First-principles data

amorphous In-Ga-Zn oxide (In:Ga:Zn = 1:1:2), In atom (bonded to 6 O; 2.34 Å from the defect) at an O vacancy (charge +2; the missing O was bonded to 2 In and 2 Zn; nearest metals Zn at 1.8 Å, In at 2.3 Å, In at 2.3 Å, Zn at 2.8 Å and Ga at 3.3 Å) by r2SCAN (remark: such values missed their lab check, which had only other elements; a learned potential made the glass) → quadrupole coupling C_Q of ¹¹⁵In -247 MHz, field-gradient asymmetry η 0.78
amorphous In-Ga oxide (In:Ga = 1:2), Ga atom (neighbours O at 1.83, 1.84 and 1.87 Å; H at 1.62 Å; nearest metal Ga at 3.00 Å; 1.44 Å from the defect) at an O vacancy holding one H (charge -1; as H on metal; the missing O was bonded to 1 In and 3 Ga; nearest metals Ga at 1.4 Å, Ga at 2.0 Å, Ga at 2.3 Å, In at 3.1 Å and Ga at 3.3 Å) by HSE06 on r2SCAN geometries (remark: such values missed their lab check; a learned potential made the glass; metals trap two of the electrons, and in HSE06 such forms are almost never as stable as charge +1) → quadrupole coupling C_Q of ⁷¹Ga -21.3 MHz, field-gradient asymmetry η 0.63
RuAl (#221), one added atom of aluminum, occupying a Ru site after displacing its Ru atom by PBEsol + dilute-defect thermodynamics (remark: not checked against measurements; may not be converged with the cell's size; may depend on the cell's size) → effective formation energy at low temperature (stoichiometric crystal) 5.77 eV
AlH2(CH3O)(ads) → AlH2(ads) + CH3O(ads) on Al-terminated ZrAl3-type ZrAl3(110) by optB88-vdW//rev-vdW-DF2 (remark: the same calculation in rev-vdW-DF2 missed its lab check) → activation barrier from the adsorbed reactant 0.73 eV, energy of the transition state relative to the gas-phase reactant -1.75 eV
the third transition state in the aqueous cleavage of the Si-Si bond of Si(NH2)3-SiH3 (a cluster model of silicon-rich nitride) by OH⁻, 3 further explicit waters, etchant at 1 mol/L, associative path; at this point: H transfer by B3LYP-D4/C-PCM → Si-Si distance (bond to the leaving group) 4.178 Å, magnitude of the imaginary frequency 1157 cm-1
single silicon atom on a perfect, unsupported monolayer of hexagonal BN by r2SCAN+rVV10 (remark: r2SCAN+rVV10 missed the one such barrier measured; bonds of the sheet break open; the atom probably desorbs more easily than it passes; assumes that the spin changes freely) → barrier to pass through the sheet from where it lands 5.47 eV
ordered GeSe0.75S0.25 (#2), I replacing S, ordered alloy by HSE06 → distance from the I atom to its nearest neighbour, Ge (charge +1) 2.81 Å, displacement of the I atom from the lattice site (charge +1) 0.06 Å
ordered Ga0.25Al0.75P (#215), interstitial Zn atom, chemically ordered alloy, elemental reservoirs (Δμi = 0 for all species) by HSE06 (remark: a lower state may be missing; the guest may have taken a host atom's site; not checked against measurements) → formation energy with Fermi level at valence band top (charge 0) 2.59 eV
initially bare tetragonal SrTiO3(001), SrO-ended, after replacing 0.8 O per nm² by S, reaction O(surface) + 1/2 S2(g) → S(surface) + 1/2 O2(g), 1.21 nm² cell by HSE06//r2SCAN+rVV10 (remark: not checked against measurements) → mean reaction energy (from zero up to this coverage) 0.20 eV
gaseous Cu(CH3CH2O) by ωB97X-D3(BJ) → dipole moment 4.18 D
F-43m GaAs host with mercury incorporated at 1.56% of the gallium lattice positions (3.4×10²⁰ cm⁻³), periodic dopants in the neutral charge state, lattice vectors of the r2SCAN-relaxed undoped host, spin-orbit effects omitted by r2SCAN (remark: the same calculation in HSE06 missed its lab check) → theoretical change in the band gap on doping (between the host-like band edges) -0.082 eV
wurtzite BeO, interstitial As atom, charge state +3, free-carrier scattering neglected, defect concentration 1 × 10²⁰ cm⁻³, directionally averaged by r2SCAN + T-matrix and Boltzmann transport (remark: this method missed its lab check on dopants that give free carriers; the defect's scattering is probably a little low) → lattice thermal conductivity at 300 K (free paths limited by boundaries to 20 nm) 31.5 W/(m K), lattice thermal conductivity at 300 K (free paths limited by boundaries to 100 nm) 52.0 W/(m K), lattice thermal conductivity at 300 K (free paths limited by boundaries to 1000 nm) 70.9 W/(m K)
the gas-phase dissociative ionization e⁻ + BMe2(hfac) → BMe2⁺ + hfac + 2 e⁻, hfac: hexafluoroacetylacetonato by PBE0-D3(BJ)//ωB97X-D3(BJ) (remark: not checked against measurements) → thermochemical threshold energy at 0 K 11.59 eV
hexagonal GeO2, complex of Y replacing Ge and P replacing Ge, charge +1, spin 1/2, about C1 symmetry, nucleus: Y with 6 O at 2.04 to 3.00 Å, part of the defect, 2.48 Å from the atom with the most spin by PBEsol on HSE06 geometries (remark: a lower, rearranged state exists) → net spin on the atom (in its Voronoi cell) -0.009 electrons
amorphous HfO2 with 6.7 OH per nm², band of the antisymmetric Hf-O stretch of OH bonded to two Hf (the higher in wavenumber of 2 such; one mode per cell) at the reacting site after the step O-HfCl3* + H2O → O-HfCl2(OH)* + HCl (earlier: HfCl4 binds at O-H and loses Cl as HCl), 1.2 nm² cell by PBEsol (remark: such values missed their lab check in r2SCAN+rVV10; one small patch, and a learned potential made the glass; the product may have lower forms; less sure, as it couples to atoms that were held) → harmonic wavenumber 596 cm-1
N-decorated O vacancy near the interface of amorphous La2O3 on amorphous SiO2, 0.5 angstroms inside the La2O3 (amorphous) from interface 1 by TASK (remark: one site in one model; one charge is only metastable; the glass itself may hold the carrier; includes a wider rearrangement of the stack; the same calculation in HSE06 missed its lab check) → transition level above valence band of amorphous La2O3 (+3/+2) -0.45 eV
H2O2* → 2 OH* on O-precovered Rh(111) (11.9 O/nm²), cell cross-section 1.01 nm^2 by optB88-vdW//rev-vdW-DF2 (remark: the same calculation in rev-vdW-DF2 missed its lab check on clean surfaces' barriers) → activation barrier from the adsorbed reactant 0.39 eV, reverse activation barrier from the separately adsorbed products 1.52 eV
Hf(CpH)Cl2 adsorbed on Hf/N-terminated HfN(100) by RPBE//rev-vdW-DF2 (remark: the same calculation in rev-vdW-DF2 missed its lab check) → formation energy (against Hf(s), CH4(g), HCl(g) and H2(g)) 1.93 eV
Co (#225), type A step (close-packed edge, {100}-type riser) between (111) terraces, vicinal model: unreconstructed (335), single-height steps, terrace width = 7.8 Å by RPBE on rescaled PBEsol geometries (remark: such dipoles came out smaller than the few measured ones) → step dipole moment per period (positive if it lowers the work function) 0.196 D
wurtzite AlN with Sr on 4.17% of the cation sites and Ti on 4.17% of the cation sites, stress-free, one quasi-random Al44Sr2Ti2N48 cell, uniform polarization reversal through the layered hexagonal structure by r2SCAN (remark: the same calculation in r2SCAN+rVV10 missed its lab check; real films switch at far lower fields) → intrinsic coercive field from the path's steepest slope (forward) 30.4 MV/cm, intrinsic coercive field from the path's steepest slope (backward) 31.0 MV/cm
wurtzite AlN (P63mc), Zn on Al's site next to Zn on Al's site, in its lowest form at each charge by DD-r2SCAN (remark: not checked against measurements) → relaxation volume (charge 0) 8.5 Å³, slope of the formation energy with tensile biaxial strain in the (001) plane (charge 0) -272 meV/%, slope of the formation energy with tensile strain under uniaxial stress along [100] (charge 0, minimum over orientations) -102 meV/%, slope of the formation energy with tensile strain under uniaxial stress along [100] (charge 0, maximum over orientations) -94 meV/%
(001) silicon with ZrO2 over an interlayer of SiO2, Si atom (bonded to 1 H at 1.48 Å, 2 O at 1.62 to 1.63 Å and 1 Si at 2.38 Å; bonded to the added H; 0.2 Å into the amorphous SiO2 from the Si/SiO2 interface at the channel's upper face) at interstitial H (charge 0; spin moment 1 μB; 1.3 Å into the amorphous SiO2 from the Si/SiO2 interface at the channel's upper face) in a stack by PBEsol ΔSCF on HSE06 geometries (remark: atoms' shifts narrowly missed their lab check; one small model of the interface; the mean of any spin-split line; the frozen core made Si's shifts 12% too large in test molecules; includes this model's interface dipole) → core-level Si 2p binding-energy shift (relative to the mean line inside the Si without the defect) 1.72 eV
Mo3Si (Pm-3n), Ge on Mo's site, rich limits set by the pure elements or spontaneous vacancies, ignoring other compounds by optB86b-vdW on r2SCAN geometries (remark: not checked against measurements) → solution energy (Mo-rich, Ge from bulk Ge) 1.98 eV, solution energy (Si-rich, Ge from bulk Ge) 1.57 eV
gas-phase protolysis Ti(N(CH3)2)3Cp + N2H4 → Ti(N(CH3)2)2(NH2NH)Cp + HN(CH3)2 by transition-state theory with Eckart tunneling on PBE0-D3(BJ)//ωB97X-D3(BJ) (remark: the same calculation in ωB97M-V missed its lab check on rates) → log10 of the rate constant in cm³ molecule⁻¹ s⁻¹ (100 °C, high-pressure limit) -25.9, log10 of the rate constant in cm³ molecule⁻¹ s⁻¹ (200 °C, high-pressure limit) -24.0, log10 of the rate constant in cm³ molecule⁻¹ s⁻¹ (300 °C, high-pressure limit) -22.6, log10 of the rate constant in cm³ molecule⁻¹ s⁻¹ (400 °C, high-pressure limit) -21.6